Computed values

Calculations on cleavage through a sheet of Nb on Rh sites in the (111) plane of cubic Rh [Fm-3m] (1 Nb per 4 primitive in-plane unit cells (planar density 4.0 × 10¹⁴ cm⁻²), electrically neutral cell, fracture plane between layers initially 2.19 Å apart) with PBEsol on rescaled r2SCAN geometries (remark: not checked against measurements; may be of another magnetic state) yield a change in rigid work of separation per Nb atom relative to the pure crystal of 0.38 eV, a maximum traction under rigid separation (estimated at the r2SCAN peak-traction opening) of 37.9 GPa and a relative change in peak traction compared with the pure crystal, estimated at the r2SCAN peak opening of 0.2 %.